Computed values

r2SCAN meta-GGA gives CuFeIO6 in Pc a net magnetic moment μ of 0.00 Bohr magnetons per atom.
HSE06 hybrid DFT predicts that RhSe2 in Pnma has a calculated band gap of 0.31 eV. In the lab, it shows an optical gap of 0.6 eV (IrSe2 structure, polycrystal, n-type).
r2SCAN+rVV10 gives AgICl2 in C2/m an effective mass of electrons of 0.55 m₀.
r2SCAN meta-GGA gives CaAgIn2 in Cmcm a reflectance (λ = 450 nm) of 61 %, a reflectance (λ = 550 nm) of 61 %, a reflectance (λ = 633 nm) of 59 % and a reflectance (λ = 650 nm) of 59 %.
r2SCAN meta-GGA predicts that AgNi2VS4 in P-42m has an E_form of -0.64 eV atom⁻¹.
r2SCAN meta-GGA predicts that CrCoIr2 in Cmcm has a μ_Cr of -2.53 μB, a μ_Co of 2.01 μB and a μ_Ir of 0.55 μB.
r2SCAN meta-GGA gives La2Ag2Sn in P4/mbm a ρλ product along the least favorable axis of 25.0 ×10⁻¹⁶ Ω m².
r2SCAN meta-GGA predicts that Ti5TaIn2 in I4/mmm has a Ti 3d partial density of states at the Fermi level per eV per Ti atom of 0.86, a Ta 5d partial density of states at the Fermi level per eV per Ta atom of 0.55, an In 5s partial density of states at the Fermi level per eV per In atom of 0.011 and an In 5p partial density of states at the Fermi level per eV per In atom of 0.23.
r2SCAN meta-GGA gives BaAu3P in Cmcm an unscreened plasma frequency of 3.24 eV, an RMS Fermi velocity of 4.70 ×10⁵ m/s, a product of electrical resistivity ρ and carrier mean free path λ of 23.2 ×10⁻¹⁶ Ω m², a ħω_p,min of 3.09 eV, a maximum plasma frequency of 3.44 eV and a ρ × λ (best axis) of 19.8 ×10⁻¹⁶ Ω m².
r2SCAN+rVV10 predicts that Ba3Au4Sb2 in C2/m has a main component Vzz of the EFG tensor at Sb of -24.3 ×10²¹ V/m², an EFG asymmetry (Sb) of 0.33, an unsigned quadrupole coupling constant (QCC) of Sb of 319 MHz and a highest pure quadrupole resonance frequency of antimony of 93.9 MHz.
r2SCAN+rVV10 predicts that Sr3TaP3O in Pnma has a ratio of bulk modulus to shear modulus of 2.04, a longitudinal speed of sound of 4.50 km/s, a transverse sound velocity of 2.45 km/s, a mean sound velocity vm of 2.73 km/s, a θD of 274 K and a minimum phonon thermal conductivity of 0.59 W/m-K.
r2SCAN meta-GGA predicts that Ti2WAl in P4/mmm has a second-order elastic constant C11 of 249 GPa, a second-order elastic constant C12 of 121 GPa, a second-order elastic constant C13 of 105 GPa, a second-order elastic constant C33 of 222 GPa, a second-order elastic constant C44 of 87.7 GPa and a second-order elastic constant C66 of 99.0 GPa.
r2SCAN meta-GGA gives ScIn2F6 in P-1 a L* of 67, a CIE 1976 a* coordinate of -6, a b* of 15 and a CIE 1976 a,b chroma of 16.
r2SCAN meta-GGA predicts that CsKHfO3 in Cmcm has an average partial charge on cesium by Bader partitioning of 0.83 e, an average partial charge on potassium by Bader partitioning of 0.83 e, an average partial charge on hafnium by Bader partitioning of 2.54 e and an average partial charge on oxygen by Bader partitioning of -1.40 e.
r2SCAN meta-GGA predicts that SrMg6Ga4 in P-6m2 has an unscreened plasma frequency of 3.92 eV, an RMS Fermi velocity of 6.54 ×10⁵ m/s, a product of electrical resistivity ρ and carrier mean free path λ of 21.9 ×10⁻¹⁶ Ω m², a ħω_p,min of 3.63 eV, a maximum plasma frequency of 4.45 eV and a ρ × λ (best axis) of 17.3 ×10⁻¹⁶ Ω m².
r2SCAN meta-GGA gives CaMgCuGa in C2/m a second-order elastic constant C44 of 26.2 GPa, a second-order elastic constant C55 of 45.6 GPa, a second-order elastic constant C66 of 39.1 GPa, a second-order elastic constant C15 of -3.1 GPa, a second-order elastic constant C25 of 11.8 GPa and a second-order elastic constant C35 of -17.7 GPa.
r2SCAN+rVV10 gives Y2Te in Pnma an E_form of -1.02 eV atom⁻¹.
r2SCAN+rVV10 gives Rb3CuMg2Cl9 in C2/m a calculated band gap of 0.51 eV.
r2SCAN+rVV10 gives IrSeCl in P3m1 a hole eff. mass (ab plane) of 1.1 m₀ and an effective mass of holes in the c direction of 1.4 m₀.
r2SCAN shifted to the HSE06 gap gives pyrite-type CoPS an absorption coefficient at 589 nm from direct transitions of 0.00 per μm and an ideal solar conversion efficiency of a 0.5 micron thick PV cell without phonon-assisted absorption of 10.7 %.
r2SCAN meta-GGA predicts that MnMo2S4 in C2/m has a maximum local spin magnetic moment μ_spin within a sphere of 4.15 μB.
r2SCAN+rVV10 gives TaS2 in R-3m a DOS at EF of 0.48 per eV per atom.
r2SCAN+rVV10 predicts that Ba3Ce2PaP6 in C2/m has a volume per atom of 28.7 A^3/atom.
r2SCAN meta-GGA predicts that AlOF in P2_1/c has a r2SCAN gap without SOC of 6.00 eV.